monoclinic TaNb4Se2S2 (space group No. 12) by r2SCAN -> minimum distance between any two atoms 2.483 Å
TiTe (space group P4/nmm), neutral C interstitial, 32-atom cell by r2SCAN -> DOS near E_F (about ±0.4 eV) 0.699 states/eV per atom
monoclinic MnFeAlB2 (space group No. 12) by SevenNet-l3i5 (machine-learned potential) -> transverse elastic wave velocity in the polycrystal 4.116 km/s, Debye temperature (elastic) 654.3 K
rhombohedral Mg2Cd3S3Se2 (space group No. 160), (11-20) facet, slab thickness = 6.2 Å by PBEsol -> E_vac − E_CBM 3.81 eV
tetragonal MgTi2Pt2 (space group No. 127), neutral Mg-on-Ti antisite defect (Mg(Ti)), supercell size: 30 atoms by r2SCAN -> DOS near E_F (about ±0.4 eV) 0.651 states/eV per atom
cubic CaMnF6 (space group No. 225), Na-on-Ca substitution (Na(Ca)), substitution level 1/4 by LAK -> total spin moment per cell 11 μ_B, maximum site-projected spin moment 2.800 μ_B
rhombohedral ScZrN2 (space group No. 166), (11-20) facet, slab thickness = 4.8 Å by r2SCAN -> DOS near E_F (about ±0.2 eV) 0.433 states/eV per atom
orthorhombic Nb5Cr (space group No. 65) by r2SCAN+rVV10 -> DOS near E_F (about ±0.2 eV) 1.220 states/eV per atom
orthorhombic BaSrIrO4 (space group No. 63) by r2SCAN (remark: doubtful: the cell and its end members may not have kept one structure) -> ΔH_mix relative to Ba2IrO4 (I4/mmm) and Sr2IrO4 (I4/mmm) 12.87 meV atom⁻¹
Ba2LaRh (space group P4/nmm), (100) surface, 6.1 Å film by PET-OMat-S (machine-learned potential) -> γ_surf 0.45 J/m2
hexagonal GaTe, Co-on-Te substitution (Co(Te)), substitution level 1/16 by HSE06+D3(BJ) -> theoretical HOMO-LUMO gap 0.185 eV, total spin moment per cell 1 μ_B, maximum site-projected spin moment 1.994 μ_B
orthorhombic As5P (space group No. 39), isolated sheet, 1-layer slab by r2SCAN+D3(BJ) -> theoretical band gap 0.67 eV
orthorhombic Ba2Cu3O5 (space group No. 65) by r2SCAN-L -> theoretical band gap 0.00 eV
orthorhombic LaRhGe2 (space group No. 63) by r2SCAN+D3(BJ)-ATM -> atomic volume 20.5 Å^3/atom
cubic Sr3SbBr3 (space group No. 221), Bi-on-Sb substitution (Bi(Sb)), substitution level 1/4 by LAK (remark: doubtful: it includes the strain energy of another functional's geometry) -> substitutional energy 0.63 eV
orthorhombic AgSe2NbO7 (space group No. 63), Bi-on-Se substitution (Bi(Se)), substitution level 1/8 by r2SCAN+D3(BJ) -> total spin moment per cell 1 μ_B, maximum site-projected spin moment 0.243 μ_B